DFT results

PBEsol on HSE06 geometries predicts that V_Al in theta-aluminum oxide (charge -2, spin 1/2, on the Al site with 4 O at a mean 1.77 Å, about Cs symmetry, nucleus: O with 4 Al at 1.80 to 2.07 Å, 2.62 Å from the atom with the most spin, mean of 2 alike) has an isotropic ¹⁷O hyperfine coupling a of -4.65 MHz, an axial ¹⁷O hyperfine coupling b (A∥ = a + 2b) of -7.25 MHz, a quadrupole coupling eQVzz/h of ¹⁷O of -0.87 MHz and a net spin on the atom (in its Voronoi cell) of 0.042 electrons.
scalar-relativistic MP2 predicts that the W + Pb system (two neutral atoms in free space) (lowest electronic state found, head-on collision, vs. center-of-mass energy) (remark: not checked against measurements; lacks spin-orbit coupling, which matters here; less sure, as one determinant describes the pair poorly) has a distance of closest approach (at 1 eV) of 2.086 Å, a distance of closest approach (at 3 eV) of 2.003 Å and a distance of closest approach (at 10 eV) of 1.816 Å.
ωB97X-D3(BJ) predicts that the oxidative addition Pt(CH3)2(g) + SiH2Cl2(g) → PtH(SiHCl2)(CH3)2(g) has a Hirshfeld charge on the Pt in the first reactant of 0.17 e, a Si-H distance (reacting bond in the second reactant) of 1.47 Å, a Si-H Mayer bond order (reacting bond in the second reactant) of 0.94 and a Hirshfeld charge on the Si in the second reactant of 0.35 e.
transition-state theory on rev-vdW-DF2//r²SCAN+rVV10 predicts that the reaction HfCp(NMe2)3 → Hf(C5H5)(NMe2)2* + NMe2* (HfCp(NMe2)3 = (cyclopentadienyl)tris(dimethylamido)hafnium) at a full inhibitor layer of 1-hexyne (bound by BuCCH → C6H9* + ½ H2; 6.3 per nm²) on bare ruthenium(0001) (in-plane cell area 1.57 nm², pressure of the gas 10 Pa) (remark: not checked against measurements; a surface atom is drawn up, over an unknown barrier; from a constrained structure, not a true saddle; the final products' energy is unknown; with estimated vibrations) has a log10 of the net rate per site in s⁻¹, ignoring competing reactions (150 °C) of -116.8, a log10 of the net rate per site in s⁻¹, ignoring competing reactions (250 °C) of -95.8 and a log10 of the net rate per site in s⁻¹, ignoring competing reactions (350 °C) of -81.6.
DFT-r2SCAN gives interstitial hydrogen near the interface of SiO2 with Si0.75Ge0.25(110) pseudomorphically strained to Si (0.1 Å into the Si0.75Ge0.25 from interface 2, bonded to 1 O at charge +1, bonded to 1 Si at charge -1) (remark: one site in one model; a metastable level in HSE06; the same calculation in HSE06 missed its lab check) a transition level above valence band of Si0.75Ge0.25 (0/-1) of 0.07 eV.
PBE0-D3(BJ)//ωB97X-D3(BJ) predicts that gaseous AlCl2(NiPr2) (name: dichloro(diisopropylamido)aluminium) has a vertical ionization energy of 8.28 eV.
DFT-r2SCAN gives P_Zn in zincite (zinc(II) oxide) a distance from the P atom to its nearest neighbour, O (charge +3) of 1.56 Å and a displacement of the P atom from the lattice site (charge +3) of 0.03 Å.
DFT-r2SCAN predicts that diffusion of the Al self-interstitial along the coincidence interface of NiAl(110) with Ru(0001) (coincidence lattice with 8:15 surface cells, θ = 30°, ε(Ru) = -0.2%, -2.2%) (remark: this method missed its lab check; an idealized interface; the defect's lowest form includes an antisite, and might come apart; may depend on the cell's width) has a migration barrier (along [001]) of 0.75 eV, a migration barrier (along [1-10]) of 0.73 eV, a migration barrier in the easiest direction minus the bulk's of 0.35 eV and a migration barrier in the easiest direction minus the bulk's, plus the segregation energy of -2.73 eV.
LAK on r²SCAN geometries predicts that a Ga atom (bonded to 4 O; 3.20 Å from the defect) at interstitial H (charge -1; as a hydroxyl; nearest metals Ga at 2.4 Å, Ga at 2.4 Å, Ga at 2.5 Å, Ga at 2.8 Å and Ga at 3.2 Å) in Ga2O3 (amorphous) (remark: such values missed their lab check; a learned potential made the glass; metals trap two of the electrons, and in HSE06 such forms are almost never as stable as charge +1; includes a lasting rearrangement of the glass) has a quadrupole coupling C_Q of ⁷¹Ga of 9.7 MHz.
r²SCAN+rVV10 gives the polar Pca2₁ phase of ZrO2 with 3.12 cat.% Ti (fully relaxed, single Zr31TiO64 SQS) a volume per cation site of 33.75 Å³ and a mean polar displacement of the anions from their fluorite sites of 0.284 Å.
HSE06 (partly with r²SCAN force constants) + T-matrix and Boltzmann transport predicts that Pt_In in indium gallium zinc oxide (ZnInGaO4) in No. 160 (ordered structure, +1 charge state, defect concentration 1×10²⁰ cm⁻³, 300 K, RTA, electron-phonon scattering neglected) (remark: the same calculation in r2SCAN missed its lab check on dopants that give free carriers; the defect's scattering is probably a little low; the real, disordered material conducts heat much less well) has a phonon frequency (below which 50% of the heat is carried) of 1.7 THz and a phonon mean free path (below which 50% of the heat is carried) of 190 nm.
ωB97M-V//r²SCAN+rVV10 gives TiBr4 adsorbed on Si(100)-(2×1), with one H on each dimer atom (coverage 0.85 per nm², intact) (remark: not checked against measurements) an adsorption energy (negative if bound) of -0.50 eV.
B2GP-PLYP-D3(BJ)//ωB97X-D3(BJ) gives gas-phase SiF3(OAc) fragmenting into SiF2(OAc) and atomic fluorine (remark: not checked against measurements) a bond dissociation energy at 0 K of 6.93 eV.
transition-state theory on optB88-vdW//r²SCAN+rVV10 (no better than guessing on published processes) gives the initial uptake of tricarbonyl(2,3-dimethylbutadiene)ruthenium with no inhibitor on wurtzite CoO(0001) with 5.7 bridging OH per nm² (a model of cobalt's native oxide) versus methylated amorphous SiO2 (a model of SiOCH), with 2.8 Si-CH3 and 1.4 OH per nm² (10 Pa precursor partial pressure) (remark: r2SCAN+rVV10 missed its lab check on sticking probabilities; first steps on ideal surfaces, not a film's selectivity; one patch of a glass that a learned potential made; the slab may have a lower form; this approach missed its lab check on selectivity; this method nearly closes the oxide's gap; uptake on SiOCH may be too low; uptake on oxidised Co may be too low) a log10 of the uptake rate on oxidised Co over that on SiOCH (150 °C) of 0.4.
DFT-HSE06 predicts that Co_Ga in GaAl7N8 in No. 8 (alloy with an ordered atomic arrangement) (remark: this method missed its lab check on levels) has a zero phonon line (electron capture at charge 0) of 3.19 eV, a relaxation energy (electron capture at charge 0) of 0.64 eV, a mean phonon energy (electron capture at charge 0) of 90 meV, a lower bound on the Huang Rhys factor (electron capture at charge 0) of 7.1, a classical barrier to nonradiative capture (electron capture at charge 0) of 2.55 eV and an emission peak if radiative (electron capture at charge 0) of 2.55 eV.
harmonic transition-state theory on optB88-vdW//rev-vdW-DF2 predicts that scission of surface-bound CH3CH(C)NC(CH3)N into surface-bound CH3C(N)N and CH3CHC on Co(0001) (remark: the same calculation in rev-vdW-DF2 missed its lab check on barriers) has a log10 of the forward rate constant in s⁻¹ (200 °C) of 5.3, a log10 of the forward rate constant in s⁻¹ (300 °C) of 6.7, a log10 of the forward rate constant in s⁻¹ (400 °C) of 7.7 and a log10 of the backward rate constant in s⁻¹ (300 °C, per site at unit coverages) of 4.6.